First-principles data

Ga6Te4SeS, neutral S antisite on the Te site (site 4 of 4) in a sheet, 60-atom supercell by r2SCAN+D4 -> calculated maximum gap around the Fermi energy 1.899 eV, calculated occupied-unoccupied gap 1.899 eV
Co2Hf3Ge4 (C2/m), Ga atom occupying a Ge lattice site (3-fold site), 1 of 16 replaced by PBEsol+DMFT -> largest long-lived d-shell local moment in the paramagnetic state 0.312 μB, maximum instantaneous local moment of a d shell 1.408 μB
BaPbMgF6 (Cmcm) by DFT-HSE06 (remark: doubtful: the cell and its end members may not have kept one structure) -> ΔE_mix vs. I4/mmm Ba2MgF6 and I4/mmm Pb2MgF6 -19.12 meV per atom
Fe6IrGa (R-3m) by DFT (LDA) -> density of states within about 0.4 eV of the Fermi energy 0.924 states/eV per atom, spin polarisation of the electronic states near the Fermi level -18.72 %, largest on-site spin moment 2.411 μB
NiCu3Ru5 (Imm2) by PET-OMat-S (machine-learned potential) -> average volume per atom 13 Å³/atom
BaMgAgGe2 (I-4m2), (100) facet, film thickness 4.5 Å by r2SCAN+SOC -> calculated energy band gap 0.0 eV
RhZnSn (F-43m), (110) surface, 10.7 Å film by DFT (LDA) (remark: doubtful: it includes the strain energy of another functional's geometry) -> surface formation energy 1.2 J m⁻²
SnZrBr6 (C2/m) by MACE-MPA-0+D3(BJ) (machine-learned potential) -> average volume per atom 33 Å³/atom